r2SCAN+rVV10 run on lithium adatom on a free-standing trigonal-prismatic (2H) MoTe2 monolayer (remark: not checked against measurements) finished: ΔHf(q = 0) vs bcc Li = 0.05 eV
hybrid DFT (HSE06) run on amorphous Al2O3 on amorphous Si3N4, Si atom (bonded to 3 O at 1.61 to 1.72 Å and 1 N at 1.62 Å; 0.6 Å into the amorphous Si3N4 from the interface) in a stack (remark: one small model of the interface) finished: ground-state IAO charge of Si = 1.68 e
DD-r2SCAN run on wurtzite AlN [P63mc], Hg on Al's site, net spin 2 μB at charge +1 and 1 μB at charge 0 (remark: such barriers missed their lab check, and real ones can be far lower) finished: Marcus barrier for hole capture in charge state 0 = 0.09 eV
DFT (r2SCAN) run on In2O3 (amorphous), O atom (bonded to 3 In; 3.77 Å from the defect) at interstitial H (charge -1; as H on metal; nearest metals In at 1.8 Å, In at 2.3 Å, In at 2.5 Å, In at 2.5 Å and In at 3.2 Å) (remark: not checked against measurements; a learned potential made the glass; usually not the lowest form at this charge; without the cell's charged background, about 0.2 eV higher per unit of positive charge; with the core hole its sign may differ) finished: initial-state oxygen 1s core-electron binding energy minus its mean value in the film without defects = -0.25 eV, initial-state O 1s core-level shift (CLS) from the same atom's binding energy in the pristine structure = -0.06 eV
r2SCAN-D4/SMD//B3LYP-D4 run on splitting in aqueous solution, by the F⁻ anion with the NH4⁺ cation, of the Si–N bond in the Si(NH2)2(OH)-NHSiH3 cluster used to model silicon nitride, 3 extra explicit H2O, [preassociated etchant] = 1 M, associative mechanism (remark: this method missed its lab check; probably overstates the barrier, as another protonated group would leave first; ωB97M-V's Si-N barriers are far below those from measured etch rates) finished: Gibbs energy of activation at 25 °C taken as the largest increase from the reactants or any preceding minimum = 43.1 kJ mol⁻¹, log10(k_Eyring/s⁻¹) per bond at 25 °C with 1 mol/L pre-associated etchant = 5.2
RPBE//rev-vdW-DF2 run on cubic TiF2 [Fm-3m] (remark: open d shells are described poorly without a U; only collinear orders in a small cell were searched) finished: total magnetic moment per formula unit = 2 Bohr magnetons, largest atomic magnetic moment = 1.83 Bohr magnetons
ωB97M(2) with measured sublimation enthalpies run on reaction Rh(CH2CHCHCH2)Cp(g) + 47/4 O2(g) → Rh(s) + 9 CO2(g) + 11/2 H2O(g) (remark: the same calculation in ωB97M-V missed its lab check) finished: enthalpy change of the reaction at 298 K = -51.94 eV
r2SCAN+rVV10 run on zinc blende AlN with B on 25% of the cation sites, stress-free, one quasi-random Al36B12N48 cell finished: mean Al charge state from Bader partitioning, positive for electron loss = 2.49 e, mean B charge state from Bader partitioning, positive for electron loss = 2.18 e, mean N charge state from Bader partitioning, positive for electron loss = -2.41 e
CCSD(T)//ωB97X-D3(BJ) run on gaseous SnMeCl3, name: trichloro(methyl)tin (remark: not checked against measurements) finished: vertical ionisation energy (VIE) = 11.31 eV, adiabatic ionisation energy = 10.53 eV, vertical first electron affinity = 0.34 eV, adiabatic electron affinity = 1.67 eV, anion VDE = 3.11 eV
rev-vdW-DF2//r2SCAN+rVV10 run on (0001) surface of fluorinated α-Al2O3, 15.3 F atoms/nm², ligand transfer F* + Si(CH3)3(NMe2) → NMe2* + SiF(CH3)3, which hands NMe2 to a top Al atom (originally bonded to 3 O and 3 F), cell area 1.37 nm² (remark: not checked against measurements; a surface atom is also pulled from its site) finished: E(adsorbed products) − E(separated reactants) = 1.33 eV
r2SCAN ΔSCF on r2SCAN+rVV10 geometries run on hydroxylated monoclinic HfO2(-111) surface (2.3 terminal OH/nm², 2.3 bridging OH/nm²), F atom (bonded to C; one of 5 alike) of intact adsorbed hexafluoroacetylacetone (enol), surface concentration Γ = 0.76 nm⁻² (remark: its lab check passed, but had no case like this; at best metastable, as a reacted form is lower; a bond of the surface opens) finished: F 1s XPS peak position on a binding-energy scale zeroed at the adsorbate-free surface's vacuum level and calibrated with one measured line = 693.55 eV
DD-PBE0 on HSE06 geometries run on c-Si, nearest-neighbor Zn_Si–Fe_i pair, charge 0, spin 2, about Cs symmetry, nucleus: Si with 3 Si at 2.35 to 2.39 Å, 1 Zn at 2.47 Å and 1 Fe at 2.56 Å, 2.56 Å from the atom with the most spin, mean of 2 alike (remark: the isotropic part lacks core polarization) finished: isotropic part of the ²⁹Si hyperfine tensor = -14.1 MHz, axial component b of the ²⁹Si hyperfine tensor (A∥ = a + 2b) = -4.35 MHz